DFT results

mBEEF run on LaTiGe3 in P6_3/mmc, No. 194, neutral B at an interstitial site (B_i), supercell size: 30 atoms, reference: pure elements (remark: doubtful: it includes the strain energy of another functional's geometry) finished: formation energy = 2.83 eV
HSE06 hybrid DFT run on Ca3Sc2HfAs6 in C2/m, neutral Sc vacancy, 36-atom cell, from the pure elements (remark: doubtful: it includes the strain energy of another functional's geometry) finished: formation energy = 4.08 eV
GGA-PBEsol run on ordered Ge0.625Si0.375 in Amm2, No. 38, neutral Si-on-Ge antisite (Si_Ge) (site 3 of 4), Ge-rich environment, 48 atoms per supercell finished: formation energy = -0.04 eV
r²SCAN+D3(BJ) run on ordered Cd1.5Zn0.5SnO4 in Pm, No. 6, neutral Zn-on-Sn antisite (Zn_Sn) (site 2 of 2), supercell size: 28 atoms, reference: pure elements (remark: doubtful: it includes the strain energy of another functional's geometry) finished: formation energy = 4.75 eV
GGA-PBEsol run on Pd9Au2Ag in P4/mmm, No. 123, neutral missing Pd atom (v_Pd) (site 4 of 4), supercell size: 24 atoms, reference: pure elements finished: formation energy = 1.31 eV
GGA-PBEsol run on TiRh2Pd in P4/mmm, No. 123, neutral missing Ti atom (v_Ti), supercell size: 32 atoms, reference: pure elements finished: formation energy = 4.65 eV
HSE06 hybrid DFT run on Y8Si3Te3Se in R-3m, No. 166, neutral missing Te atom (v_Te), supercell size: 30 atoms, reference: pure elements (remark: doubtful: it includes the strain energy of another functional's geometry) finished: formation energy = 4.12 eV
rVV10 run on ordered Cd0.5Zn0.5Sn3O4 in Pm, No. 6, neutral missing Sn atom (v_Sn) (site 6 of 6), supercell size: 32 atoms, reference: pure elements finished: formation energy = 2.24 eV
GGA-PBEsol run on Zr4GaSnN2 in P-6m2, No. 187, neutral missing N atom (v_N), supercell size: 32 atoms, reference: pure elements (remark: doubtful) finished: formation energy = 4.55 eV
HSE06 hybrid DFT run on ordered InP0.8Sb0.2 in Cm, No. 8, neutral Sb self-interstitial (Sb_i), supercell size: 30 atoms, reference: pure elements (remark: doubtful: it includes the strain energy of another functional's geometry) finished: formation energy = 3.65 eV
GGA-PBEsol run on Ba2SnGe in P21/m, neutral Ba vacancy (next to 8 Ba, 3 Ge and 4 Sn), 32-atom cell, from the pure elements finished: formation energy = 2.32 eV
PBEsol+D3(BJ) run on Al5PAs2Sb2 in R3m, neutral Sb-on-As antisite (site 1 of 2), 70-atom cell, from the pure elements (remark: doubtful: it includes the strain energy of another functional's geometry) finished: formation energy = 0.51 eV